| Crystal | Symmetry | Case | Method | Result |
|---|---|---|---|---|
| orthorhombic tetraindium triselenide | Pnnm, #58 | H(i) center | the study of a defect (r²SCAN+rVV10, against HSE06's band edges) | ΔH_f of the defect at E_F = E_VBM + E_g/2 in its most favorable growth limit 1.05 eV |
| trigonal Ba3Si6O9N4 | P3, #143 | - | r2SCAN meta-GGA | ΔE_f -2.64 eV per atom |
| orthorhombic Y2Al25N27 | F222, #22 | Be(Al) center | the study of a defect (r²SCAN, against HSE06's band edges) | impurity formation energy for a Fermi level at the center of the band gap 1.11 eV |
| triclinic MnGa3Nb11WO36 | P1, #1 | (0 0 1) facet | r2SCAN meta-GGA | γ_surf 0.58 J/m^2 |
| orthorhombic MgPd2As | Pnma, #62 | (1 1 0) facet | r2SCAN meta-GGA | γ_surf 0.98 J/m^2 |
| monoclinic Sr3SnO4(O2) | P21/c, #14 | - | r2SCAN meta-GGA | volume 14.9 Å3/atom |
| triclinic Cs8Fe8SnSi15O48 | P1, #1 | - | r²SCAN+U | calculated band-gap energy 3.25 eV |
| triclinic TlCu12In6Al5S24 | P1, #1 | - | r²SCANh | calculated energy gap including spin-orbit interaction 0.81 eV; ρ 4.40 g/cm^3; energy relative to the most stable decomposition products 27 meV atom⁻¹ |
| triclinic Y9Hf10N20 | P-1, #2 | - | r2SCAN meta-GGA | ΔE_f -1.92 eV per atom |
| rhombohedral Hf3Zr3Os4Hg3 | R3m, #160 | - | r2SCAN meta-GGA | calculated band-gap energy 0.00 eV |
| monoclinic GeTa2O6 | C2/c, #15 | - | r2SCAN meta-GGA | ρ 7.77 g/cm^3; energy relative to the most stable decomposition products 22 meV atom⁻¹; energy of cohesion 6.78 eV per atom |
| orthorhombic SrBi2Se4 | Pnma, #62 | - | HSE06 with spin-orbit coupling | calculated band-gap energy 0.87 eV |
| monoclinic Y4Hf5N10 | C2/m, #12 | (5 1 0) facet | r2SCAN meta-GGA | work function 2.01 eV |
| orthorhombic BaAl4 | Cmcm, #63 | - | r2SCAN meta-GGA | volume 23.9 Å3/atom |
| tetragonal KAgS | P4/nmm, #129 | - | rev-vdW-DF2 | magnetization M 0.00 μB/atom |
| orthorhombic Cs2MgSn | Cmcm, #63 | (1 1 0) facet | r2SCAN meta-GGA | γ_surf 0.09 J/m^2 |